First-principles data

crystal  symmetry  case  method  remark  result
TaW₃S₄Te₄  Pm, monoclinic  -  SOGGA  -  N(E) within ~0.4 eV of EF 0.294 states/eV per atom
ZrNbSe₃Te  Pm, monoclinic  (001) in-plane biaxial strain of -1.5%  HSE12s  -  N(E) within ~0.4 eV of EF 0.400 states/eV per atom
Sc₈Pt₄Cu₂ZnCd  P2/m, monoclinic  (001) in-plane biaxial strain of -1.6%  r2SCAN+SOC  -  N(E) within ~0.4 eV of EF 0.560 states/eV per atom
TiSe₂  Pa3̄, cubic  -  r2SCAN+rVV10  -  N(E) within ~0.4 eV of EF 0.792 states/eV per atom; total energy relative to the octahedrally coordinated 1T polytype 312.7 meV per atom
Y2PtAuGa4Al8  I4/mmm  -  PBEsol  doubtful  N(E) within ~0.4 eV of EF 0.223 states/eV per atom
CrGa  Pm3̄m, cubic  uniaxial [111] strain of +0.8%  r2SCAN  -  N(E) within ~0.4 eV of EF 0.356 states/eV per atom; largest local magnetic moment (spin contribution) 3.669 Bohr magnetons; elastic strain energy 0.528 meV per atom; uniaxial tensile stress (negative in compression) 1.482 GPa
Nb₃Co₈Zn  P3m1, trigonal  -  AM05  -  N(E) within ~0.4 eV of EF 1.255 states/eV per atom; spin polarization near the Fermi level -9.92 %; largest local magnetic moment (spin contribution) 0.703 Bohr magnetons
Re₂Se₃Te  P6̄m2, hexagonal  -  r2SCAN+D3(BJ)  -  N(E) within ~0.4 eV of EF 0.527 states/eV per atom; spin polarization near the Fermi level 54.05 %; largest local magnetic moment (spin contribution) 0.855 Bohr magnetons
Mo₃GaC₂  P6₃/mmc, hexagonal  lattice fixed to that of Nb₃GaC₂  r2SCAN  -  N(E) within ~0.4 eV of EF 0.696 states/eV per atom
Nb₃Ru₅Ni₄  Pmmm, orthorhombic  -  LDA  -  N(E) within ~0.4 eV of EF 0.861 states/eV per atom
CoPdZrSi2  F222  I-4m2 order  GAM  -  N(E) within ~0.4 eV of EF 0.645 states/eV per atom
Sc₂W₂BC₂  P1, triclinic  (001) in-plane biaxial strain of +1.6%  PBEsol  -  N(E) within ~0.4 eV of EF 0.439 states/eV per atom; elastic strain energy 8.177 meV per atom; ⟨σ∥⟩ (tension positive) 6.079 GPa
PdPt₃Si₄  Cc, monoclinic  -  PBEsol  -  N(E) within ~0.4 eV of EF 0.246 states/eV per atom; total-energy difference E − E(ordered Pm) -1.146 meV per atom
ScCu₂O₄  I4₁/a, tetragonal  lattice fixed to that of GdCu₂O₄  HISS  -  N(E) within ~0.4 eV of EF 0.118 states/eV per atom; spin polarization near the Fermi level 100 %; largest local magnetic moment (spin contribution) 0.580 Bohr magnetons
HfZr₂CrN₄  C2, monoclinic  -  HSE06  -  N(E) within ~0.4 eV of EF 0.239 states/eV per atom; spin polarization near the Fermi level -1.07 %; largest local magnetic moment (spin contribution) 2.905 Bohr magnetons
Nb₄CoPt₃Si₄  Pm, monoclinic  -  MS-PBEl  -  N(E) within ~0.4 eV of EF 0.532 states/eV per atom
Nb₈Ta₃AlMo₄  Pm3̄m, cubic  -  LDA  -  N(E) within ~0.4 eV of EF 0.933 states/eV per atom
Au₉CuAg₂  Cmmm, orthorhombic  -  vdW-DF-C09  -  N(E) within ~0.4 eV of EF 0.268 states/eV per atom
MgVO₃  R3̄, rhombohedral  non-spin-polarized  LDA  -  N(E) within ~0.4 eV of EF 0.775 states/eV per atom
Y₉ZnGa₂  Cmmm, orthorhombic  -  PBEsol  -  N(E) within ~0.4 eV of EF 1.183 states/eV per atom
MgCdY6Zn4  P4/mmm  -  LDA  -  N(E) within ~0.4 eV of EF 0.898 states/eV per atom
Sc₆CuTeSe  P6̄, hexagonal  -  rMS-RPBEl  -  N(E) within ~0.4 eV of EF 1.029 states/eV per atom
Sn₂As₂Te₅  P3̄m1, trigonal  ordered P3̄m1 structure with 14% unlike-atom pairs  rev-vdW-DF2  -  N(E) within ~0.4 eV of EF 0.277 states/eV per atom; relative energy taking the P3̄m1 atomic ordering with 29% unlike-species pairs as zero 8.770 meV per atom
HfPdAgAl  F4̄3m, cubic  -  HSE06  -  N(E) within ~0.4 eV of EF 0.314 states/eV per atom
Au₂Co₂TeO₆  C2/m, monoclinic  (010) in-plane biaxial strain of +4.5%  MS2  -  N(E) within ~0.4 eV of EF 0.056 states/eV per atom; spin polarization near the Fermi level 28.64 %; largest local magnetic moment (spin contribution) 2.675 Bohr magnetons
Cd₅Sn₂S₇  C2/m, monoclinic  2 GPa  LDA  -  N(E) within ~0.4 eV of EF 0.115 states/eV per atom
LaAu₂Sn  R3̄m, rhombohedral  -  r2SCAN  -  N(E) within ~0.4 eV of EF 0.378 states/eV per atom
Ta₂Sn₂S₇Se  P3m1, trigonal  -  mBEEF  -  N(E) within ~0.4 eV of EF 0.298 states/eV per atom
Sn₇Si₂C₃  P3m1, trigonal  6 GPa  PBEsol  -  N(E) within ~0.4 eV of EF 0.412 states/eV per atom
Cr₂Ru₅Rh₅  Pmmm, orthorhombic  -  r2SCAN  -  N(E) within ~0.4 eV of EF 1.104 states/eV per atom
NbW₃Se₇Te  P3m1, trigonal  -  OFR2  -  N(E) within ~0.4 eV of EF 0.270 states/eV per atom
CrS₂  C2/m, monoclinic  lattice fixed to that of TiS₂  rev-vdW-DF2  -  N(E) within ~0.4 eV of EF 0.716 states/eV per atom; spin polarization near the Fermi level 81.57 %; largest local magnetic moment (spin contribution) 2.356 Bohr magnetons